At the r²SCAN+rVV10 level, Be3 Hg1 O4 (Cm, No. 8) shows a magnetic moment per atom of 0.0 μB per atom.
At the r²SCAN+rVV10 level, Ag6 Au2 S1 Te3 (C2, No. 5) shows an average volume per atom of 22 Å³ per atom.
According to r²SCAN+rVV10, Co1 Ni2 P2 S2 Zn2 (R$\bar{3}$m, No. 166) (remark: the magnetic order is undecided) has a maximum atomic magnetic moment μ$_{max}$ of 0.92 Bohr magnetons, a saturation magnetic polarisation J$_{s}$ of 0.00 T, an abs(P(E$_{F}$)) of 0.00 % and a ferromagnetic stabilization energy relative to the lowest competing magnetic order of -3 meV per magnetic atom.
According to r2SCAN meta-GGA, Al4 Mg1 O12 Ti1 Y2 (Pm, No. 6) has a ΔH$_{f}$ of -3.4 eV/atom.
At the r²SCAN+rVV10 level, F1 Nb1 O4 Se1 (P2$_{1}$/c, No. 14) shows a calculated minimum direct band gap of 3.42 eV.
According to r²SCAN+rVV10, Se1 Te2 V3 (Pmma, No. 51) has a magnetic moment per atom of 0.0 μB per atom.
At the r2SCAN meta-GGA level, Cu1 In1 Mg2 Te4 (I$\bar{4}$2m, No. 121) shows a shear modulus G of 17 GPa and an E-modulus of 44 GPa.
According to r2SCAN meta-GGA, LaFe3O6 (C2) has a noncollinear (NCL) energy gain ΔE vs. the lowest collinear (CL) state of 11.5 meV per magnetic atom, a noncollinear stabilization energy with the crystal structure held fixed of 11.5 meV per magnetic atom, a noncoplanar energy gain ΔE vs. the lowest collinear or coplanar spin arrangement of 0.0 meV per magnetic atom, an energy lowering from the trial's own spin structure to the most stable one found, whether collinear or non-collinear of 11.5 meV per magnetic atom, a spin-spin angle θ$_{ij}$ of the nearest noncollinear pair of 164 ° and a net magnetic moment per magnetic atom with unconstrained spin directions of 0.00 Bohr magnetons.
At the r²SCAN+U level, Cr1 Fe2 O6 (R3m, No. 160) shows a magnetic moment per atom of 0.0 μB per atom.
According to r²SCAN+U+rVV10, TiO(SO3) (R-3m) has an average volume per atom of 15 Å³ per atom.
At the r²SCANh level, O4 Pd1 Ti1 (Pmn2$_{1}$, No. 31) shows a ΔH$_{f}$ of -1.9 eV/atom.
According to r²SCAN+rVV10, Bi1 F1 O6 P2 (C222$_{1}$, No. 20) has a ΔH$_{f}$ of -2.2 eV/atom.
According to r²SCAN+DMFT at 600 K with a fixed double counting, paramagnetic, Co2 Fe1 Hf3 N1 (Fd$\bar{3}$m, No. 227) (double counting: fixed, kelvin: 600) has an E$_{g}$ (DMFT, paramagnetic) of 0.0 eV, a DMFT long-time local moment along one axis in the paramagnetic state, maximum over sites of 0.90 Bohr magnetons and a highest DMFT-calculated instantaneous local moment along the quantization axis of 2.01 Bohr magnetons.
According to r2SCAN meta-GGA, C1 Mn2 Tc1 (P6$_{3}$/mmc, No. 194) has an average volume per atom of 11 Å³ per atom.
According to r²SCAN+rVV10, CrRuTe3 (C2/m) has a calculated band-gap energy of 0.0 eV.
According to r²SCAN+U, YTi2O5 (C2/c) has a ΔH$_{f}$ of -3.4 eV/atom.
At the r²SCAN+rVV10 level, B1 F8 Ta1 (P2$_{1}$, No. 4) shows an average volume per atom of 14 Å³ per atom.
According to r2SCAN meta-GGA, NiInC (Pm) has a ΔH$_{f}$ of -0.1 eV/atom.
According to r2SCAN meta-GGA, an Al1 Lu2 Ni9(101) slab (Cmmm, No. 65) has a surface energy per unit area of 2.1 J/m2.
At the r2SCAN meta-GGA level, Ti2MoN4 (Pmma) shows a mass density of 5.65 g cm⁻³, an atomization energy per atom of 6.14 eV/atom and a density of states at the Fermi level of 0.09 per eV per atom.
According to r²SCAN+rVV10, a monoclinic dinitrogen tetroxide(10$\bar{2}$) slab (P2$_{1}$/c, No. 14) has a surface energy per unit area of 0.1 J/m2.
At the r²SCAN+rVV10 level, Ga2(CN2)3 (R-3c) shows an average volume per atom of 11 Å³ per atom.
According to DFT (PBEsol), Al1 Mn5 Ti3 (P6$_{3}$/mcm, No. 193) has an incompressibility of 209 GPa.
According to r2SCAN meta-GGA, As4 Nb2 Sr3 (C2/m, No. 12) (remark: the magnetic order is undecided) has a magnetic moment per atom of 0.0 μB per atom.